ordered Hg0.5Zn0.5S0.5Te0.25Se0.25 [Cm] by HSE06 hybrid DFT -> ΔE_mix vs. Cm HgZnSSe and Cm HgZnSTe 6.897 meV atom⁻¹